Calculated properties

harmonic transition-state theory on r2SCAN+rVV10//rev-vdW-DF2 gives SiHCH3(ads) → SiCH3(ads) + H(ads) on the Cu(111) surface (remark: the same calculation in rev-vdW-DF2 missed its lab check on barriers) a log10 of the forward rate coefficient in s⁻¹ at 200 °C of 11.5, a log10 of the forward rate coefficient in s⁻¹ at 300 °C of 11.8, a log10 of the forward rate coefficient in s⁻¹ at 400 °C of 12.1 and a base-10 logarithm of the per-site reverse rate constant in s⁻¹ at 300 °C and unit coverages of 10.3.
harmonic transition-state theory on r2SCAN+rVV10//rev-vdW-DF2 predicts that the reaction IrCp(CO)2* + O* → Ir(cyclo[CCHCHCHCH])(CO)2* + OH* on Ir(211) (remark: the same calculation in rev-vdW-DF2 missed its lab check on barriers; a pose with a barely broken bond is lower) has a log10 of the forward rate constant in site⁻¹ s⁻¹ at 200 °C and unit coverages of -9.0, a log10 of the forward rate constant in site⁻¹ s⁻¹ at 300 °C and unit coverages of -5.2 and a log10 of the forward rate constant in site⁻¹ s⁻¹ at 400 °C and unit coverages of -2.4.
harmonic transition-state theory on RPBE//rev-vdW-DF2 gives the reaction Ru(dmbd)* + O* → Ru(CH3C(CH)C(CH2)CH3)* + OH* on Ru(10-15) (dmbd: 2,3-dimethylbutadiene) a log10 of the forward rate constant in site⁻¹ s⁻¹ at 200 °C and unit coverages of -1.2, a log10 of the forward rate constant in site⁻¹ s⁻¹ at 300 °C and unit coverages of 1.3, a log10 of the forward rate constant in site⁻¹ s⁻¹ at 400 °C and unit coverages of 3.1 and a base-10 logarithm of the per-site reverse rate constant in s⁻¹ at 300 °C and unit coverages of 2.7.
harmonic transition-state theory on optB88-vdW//rev-vdW-DF2 predicts that the reaction CH3N* → CH2N* + H* on Si-terminated TaSi2(10-12) (remark: the same calculation in rev-vdW-DF2 missed its lab check on barriers; the surface itself rearranges) has a log10 of the forward rate coefficient in s⁻¹ at 200 °C of 2.5, a log10 of the forward rate coefficient in s⁻¹ at 300 °C of 4.3, a log10 of the forward rate coefficient in s⁻¹ at 400 °C of 5.6 and a base-10 logarithm of the per-site reverse rate constant in s⁻¹ at 300 °C and unit coverages of 7.4.
harmonic transition-state theory on RPBE//rev-vdW-DF2 gives CHCHO(ads) → C2H2(ads) + O(ads) on the Mo(110) surface a log10 of the forward rate coefficient in s⁻¹ at 200 °C of 12.1, a log10 of the forward rate coefficient in s⁻¹ at 300 °C of 12.3, a log10 of the forward rate coefficient in s⁻¹ at 400 °C of 12.4 and a base-10 logarithm of the per-site reverse rate constant in s⁻¹ at 300 °C and unit coverages of -8.2.
harmonic transition-state theory on RPBE//rev-vdW-DF2 gives Ta(NH)Cl3* → TaCl3* + NH* on TaN(10-11) (ε phase, N-term.) (remark: the saddle has no imaginary mode on a rigid slab; the barrier may be too low, as DFT didn't follow the whole path) a log10 of the forward rate coefficient in s⁻¹ at 200 °C of 4.2, a log10 of the forward rate coefficient in s⁻¹ at 300 °C of 5.7, a log10 of the forward rate coefficient in s⁻¹ at 400 °C of 6.7 and a base-10 logarithm of the per-site reverse rate constant in s⁻¹ at 300 °C and unit coverages of 5.9.
harmonic transition-state theory on rev-vdW-DF2 predicts that transfer of the CF3C(O)CC(CF3)O ligand from adsorbed Rh(CF3C(O)CC(CF3)O) to the Rh(111) surface, giving Rh* and CF3C(O)CC(CF3)O* (remark: this method missed its lab check on barriers) has a log10 of the forward rate coefficient in s⁻¹ at 200 °C of 7.4, a log10 of the forward rate coefficient in s⁻¹ at 300 °C of 8.5, a log10 of the forward rate coefficient in s⁻¹ at 400 °C of 9.2 and a base-10 logarithm of the per-site reverse rate constant in s⁻¹ at 300 °C and unit coverages of 11.3.
harmonic transition-state theory on RPBE//rev-vdW-DF2 predicts that *CH2C(NH2)NH2 → *CH2C(NH)NH2 + *H on the Ni/Si-terminated NiSi(111) facet (remark: the surface itself rearranges) has a log10 of the forward rate coefficient in s⁻¹ at 200 °C of 6.3, a log10 of the forward rate coefficient in s⁻¹ at 300 °C of 7.5, a log10 of the forward rate coefficient in s⁻¹ at 400 °C of 8.3, a base-10 logarithm of the per-site reverse rate constant in s⁻¹ at 300 °C and unit coverages of 1.6 and a log10 of the reactive uptake coefficient per gas-surface collision at T = 300 °C of -1.5.
harmonic transition-state theory on optB88-vdW//rev-vdW-DF2 gives dissociation of adsorbed CH2CH into CH2C* and H* on Al-terminated Al3Ta(110) (remark: the same calculation in rev-vdW-DF2 missed its lab check on barriers) a log10 of the forward rate coefficient in s⁻¹ at 200 °C of 5.5, a log10 of the forward rate coefficient in s⁻¹ at 300 °C of 6.8, a log10 of the forward rate coefficient in s⁻¹ at 400 °C of 7.6 and a base-10 logarithm of the per-site reverse rate constant in s⁻¹ at 300 °C and unit coverages of 9.3.
harmonic transition-state theory on RPBE//rev-vdW-DF2 gives the bond scission of adsorbed CH2OH that gives CH2* and OH* on the Si-terminated (111) surface of CoSi2 a log10 of the forward rate coefficient in s⁻¹ at 200 °C of 7.6, a log10 of the forward rate coefficient in s⁻¹ at 300 °C of 8.4, a log10 of the forward rate coefficient in s⁻¹ at 400 °C of 9.0 and a base-10 logarithm of the per-site reverse rate constant in s⁻¹ at 300 °C and unit coverages of -0.5.
harmonic transition-state theory on rev-vdW-DF2 predicts that the reaction Ti(NH2)(Cp)* → Ti(Cp)* + NH2* on N/Ti-terminated TiN(100) (remark: this method missed its lab check on barriers) has a log10 of the forward rate coefficient in s⁻¹ at 200 °C of -6.4, a log10 of the forward rate coefficient in s⁻¹ at 300 °C of -2.9, a log10 of the forward rate coefficient in s⁻¹ at 400 °C of -0.5 and a base-10 logarithm of the per-site reverse rate constant in s⁻¹ at 300 °C and unit coverages of 10.8.
harmonic transition-state theory on optB88-vdW//rev-vdW-DF2 gives Al(CH3CH(CH2)CH3)2Cl* → Al(CH3CH(CH2)CH3)Cl* + CH3CH(CH2)CH3* on the Al-terminated γ-TiAl(110) surface (remark: the same calculation in rev-vdW-DF2 missed its lab check on barriers; no saddle, as the path falls straight to the products) a log10 of the forward rate coefficient in s⁻¹ at 200 °C of 13.0, a log10 of the forward rate coefficient in s⁻¹ at 300 °C of 13.1, a log10 of the forward rate coefficient in s⁻¹ at 400 °C of 13.1, a base-10 logarithm of the per-site reverse rate constant in s⁻¹ at 300 °C and unit coverages of 11.1 and a log10 of the reactive uptake coefficient per gas-surface collision at T = 300 °C of 0.0.
harmonic transition-state theory on RPBE//rev-vdW-DF2 predicts that cleavage of bromine from surface-bound SiBr2I2, with SiBrI2 and Br both staying adsorbed, on tetragonal MoSi2(112) terminated by silicon (remark: an adsorbate has partly split; the barrier may be far too high, as the path may not begin at the reactant's lowest pose; the saddle is mainly another motion than the bond's breaking) has a log10 of the forward rate coefficient in s⁻¹ at 200 °C of 0.4, a log10 of the forward rate coefficient in s⁻¹ at 300 °C of 2.5 and a log10 of the forward rate coefficient in s⁻¹ at 400 °C of 3.9.
harmonic transition-state theory on rev-vdW-DF2 predicts that the reaction MoCl* → Mo* + Cl* on Mo/N-terminated β-Mo2N(001) (remark: this method missed its lab check on barriers) has a log10 of the forward rate coefficient in s⁻¹ at 200 °C of 6.4, a log10 of the forward rate coefficient in s⁻¹ at 300 °C of 7.5, a log10 of the forward rate coefficient in s⁻¹ at 400 °C of 8.2 and a base-10 logarithm of the per-site reverse rate constant in s⁻¹ at 300 °C and unit coverages of 11.2.
harmonic transition-state theory on RPBE//rev-vdW-DF2 gives dissociation of adsorbed CH3NH into CH3N* and H* on Al-terminated θ-CuAl2(001) a log10 of the forward rate coefficient in s⁻¹ at 200 °C of 2.6, a log10 of the forward rate coefficient in s⁻¹ at 300 °C of 4.6, a log10 of the forward rate coefficient in s⁻¹ at 400 °C of 6.0 and a base-10 logarithm of the per-site reverse rate constant in s⁻¹ at 300 °C and unit coverages of 1.7.
harmonic transition-state theory on optB88-vdW//rev-vdW-DF2 gives the reaction CoO(Cp)* → CoO* + (Cp)* on Co(0001) (remark: the same calculation in rev-vdW-DF2 missed its lab check on barriers; the saddle has no imaginary mode on a rigid slab; the barrier may be far too high, as the path may not begin at the reactant's lowest pose) a log10 of the forward rate coefficient in s⁻¹ at 200 °C of 4.4, a log10 of the forward rate coefficient in s⁻¹ at 300 °C of 5.9, a log10 of the forward rate coefficient in s⁻¹ at 400 °C of 7.0 and a base-10 logarithm of the per-site reverse rate constant in s⁻¹ at 300 °C and unit coverages of 9.6.
harmonic transition-state theory on RPBE//rev-vdW-DF2 gives the reaction of adsorbed Si3H8 with adsorbed Cl to form adsorbed SiH3SiH2SiH2 and HCl on silicon-terminated RhSi(011) (MnP-type structure with b < a < c) (remark: only an estimate, as no saddle converged) a log10 of the forward rate constant in site⁻¹ s⁻¹ at 200 °C and unit coverages of 1.5, a log10 of the forward rate constant in site⁻¹ s⁻¹ at 300 °C and unit coverages of 3.7, a log10 of the forward rate constant in site⁻¹ s⁻¹ at 400 °C and unit coverages of 5.3 and a base-10 logarithm of the per-site reverse rate constant in s⁻¹ at 300 °C and unit coverages of 5.2.
harmonic transition-state theory on RPBE//rev-vdW-DF2 predicts that Br atom transfer from adsorbed SiHBr2 to the Si-terminated C54-TiSi2(111) surface, leaving SiHBr* (remark: the saddle has no imaginary mode on a rigid slab) has a log10 of the forward rate coefficient in s⁻¹ at 200 °C of 12.2, a log10 of the forward rate coefficient in s⁻¹ at 300 °C of 12.3, a log10 of the forward rate coefficient in s⁻¹ at 400 °C of 12.3 and a base-10 logarithm of the per-site reverse rate constant in s⁻¹ at 300 °C and unit coverages of 10.3.
harmonic transition-state theory on RPBE//rev-vdW-DF2 gives the surface reaction CH3CC* → CH2CC* + H* on the Si-terminated PtSi(011) surface (axes b < a < c) a log10 of the forward rate coefficient in s⁻¹ at 200 °C of -1.3, a log10 of the forward rate coefficient in s⁻¹ at 300 °C of 1.0, a log10 of the forward rate coefficient in s⁻¹ at 400 °C of 2.6 and a base-10 logarithm of the per-site reverse rate constant in s⁻¹ at 300 °C and unit coverages of 1.9.
harmonic transition-state theory on rev-vdW-DF2 gives the reaction SiF3I* → SiF3* + I* on Si-terminated Mo3Si(110) (remark: this method missed its lab check on barriers) a log10 of the forward rate coefficient in s⁻¹ at 200 °C of 10.6, a log10 of the forward rate coefficient in s⁻¹ at 300 °C of 10.9, a log10 of the forward rate coefficient in s⁻¹ at 400 °C of 11.1, a base-10 logarithm of the per-site reverse rate constant in s⁻¹ at 300 °C and unit coverages of 1.0 and a log10 of the reactive uptake coefficient per gas-surface collision at T = 300 °C of -1.3.
harmonic transition-state theory on RPBE//rev-vdW-DF2 predicts that the reaction BC* → B* + C* on Al/Ni-terminated NiAl(110) (remark: the saddle has no imaginary mode on a rigid slab) has a log10 of the forward rate coefficient in s⁻¹ at 200 °C of -0.6, a log10 of the forward rate coefficient in s⁻¹ at 300 °C of 1.8, a log10 of the forward rate coefficient in s⁻¹ at 400 °C of 3.5 and a base-10 logarithm of the per-site reverse rate constant in s⁻¹ at 300 °C and unit coverages of 2.7.
harmonic transition-state theory on rev-vdW-DF2 gives CH3CH(CH2)NCHCHNCH(CH3)CH3_ad → CH3CH(CH3)NCHCHNC(CH2)CH3_ad + H_ad on δ-Ni2Si (100) (Ni-terminated, axes b < a < c) (remark: this method missed its lab check on barriers) a log10 of the forward rate coefficient in s⁻¹ at 200 °C of 6.7, a log10 of the forward rate coefficient in s⁻¹ at 300 °C of 7.7, a log10 of the forward rate coefficient in s⁻¹ at 400 °C of 8.4 and a base-10 logarithm of the per-site reverse rate constant in s⁻¹ at 300 °C and unit coverages of 3.8.
harmonic transition-state theory on RPBE//rev-vdW-DF2 predicts that the reaction tmeda* + O* → CH3N(CH3)CH2CHN(CH3)CH3* + OH* on Ni(111) (tmeda: tetramethylethylenediamine) has a log10 of the forward rate constant in site⁻¹ s⁻¹ at 200 °C and unit coverages of -2.9, a log10 of the forward rate constant in site⁻¹ s⁻¹ at 300 °C and unit coverages of -0.1, a log10 of the forward rate constant in site⁻¹ s⁻¹ at 400 °C and unit coverages of 1.8 and a base-10 logarithm of the per-site reverse rate constant in s⁻¹ at 300 °C and unit coverages of 1.1.
harmonic transition-state theory on r2SCAN+rVV10//rev-vdW-DF2 predicts that C–H scission of CpH* to (Cp)* and H* over the Al3Sc(111) facet terminated by aluminum and scandium (remark: the same calculation in rev-vdW-DF2 missed its lab check on barriers) has a log10 of the forward rate coefficient in s⁻¹ at 200 °C of 11.2, a log10 of the forward rate coefficient in s⁻¹ at 300 °C of 11.5, a log10 of the forward rate coefficient in s⁻¹ at 400 °C of 11.8, a base-10 logarithm of the per-site reverse rate constant in s⁻¹ at 300 °C and unit coverages of 2.4 and a log10 of the reactive uptake coefficient per gas-surface collision at T = 300 °C of 0.0.